Computed values

C (Fd-3m, cubic), Nb_C, charge 0, spin 1/2, about D2d symmetry, nucleus: C with 4 C at 1.54 to 1.56 Å, 2.95 Å from the atom with the most spin, mean of 8 alike | HSE06 | ¹³C isotropic hyperfine parameter a_iso: 2.30 MHz | b(¹³C) (where A∥ = a + 2b): 0.69 MHz | spin density integrated over the atom's Voronoi cell: 0.004 electrons
3C-SiC, C_Si-H_i complex, 3C polytype, charge 0, spin 1/2, about C3v symmetry, nucleus: C with 1 C at 1.57 Å and 3 Si at 1.90 to 1.95 Å, 1.57 Å from the atom with the most spin, mean of 3 alike | PBEsol on HSE06 geometries | ¹³C isotropic hyperfine parameter a_iso: -3.51 MHz | b(¹³C) (where A∥ = a + 2b): 1.84 MHz | spin density integrated over the atom's Voronoi cell: 0.022 electrons
low quartz (SiO2), C_Si-Li_i complex, charge 0, spin 1/2, about C1 symmetry, nucleus: C with 3 O at 1.32 to 1.40 Å, part of the defect and with the most spin | r2SCAN on HSE06 geometries (remark: in a test radical the isotropic part was over 25% off the all-electron value) | ¹³C isotropic hyperfine parameter a_iso: 522 MHz | b(¹³C) (where A∥ = a + 2b): 74.7 MHz
h-BN (P63/mmc, hexagonal), C_N-C_N complex, at the measured lattice, charge -1, spin 1/2, about C2v symmetry, nucleus: C with 3 B at 1.48 to 1.50 Å, part of the defect and with the most spin, mean of 2 alike | HSE06 | ¹³C isotropic hyperfine parameter a_iso: 14.3 MHz | b(¹³C) (where A∥ = a + 2b): 30.0 MHz | spin density integrated over the atom's Voronoi cell: 0.332 electrons | spin-up minus spin-down s occupation in the atom's PAW sphere: 0.007 electrons | Np↑ − Np↓ in the atom's PAW sphere: 0.167 electrons
monoclinic ZrO2 (P21/c, monoclinic), C_O-Ga_Zr complex, charge 0, spin 1/2, on the O site with 3 Zr at a mean 2.09 Å, about C1 symmetry, nucleus: C with 1 O at 1.43 Å, 1 Ga at 1.92 Å and 2 Zr at 2.21 to 2.76 Å, part of the defect and with the most spin | r2SCAN on HSE06 geometries (remark: this charge is never the stable one; in a test radical the isotropic part was over 25% off the all-electron value) | ¹³C isotropic hyperfine parameter a_iso: 170 MHz | b(¹³C) (where A∥ = a + 2b): 68.9 MHz